First-principles data

[HSE12] Pb5STe3Se (space group Imm2) (remark: doubtful: it includes the strain energy of another functional's geometry): E_mix (ref. Pb5SSe4 and Pb5STe4, both Immm) = 14.54 meV per atom
[BLYP] orthorhombic Pb5STe2Se2 (space group #44) (remark: doubtful: the cell and its end members may not have kept one structure): E_mix (ref. Pb5SSe4 and Pb5STe4, both Immm) = 11.05 meV per atom
[SevenNet-l3i5 (machine-learned potential)] Pb5STeSe3 (space group Imm2) (remark: doubtful: the cell and its end members may not have kept one structure): E_mix (ref. Pb5SSe4 and Pb5STe4, both Immm) = 8.743 meV per atom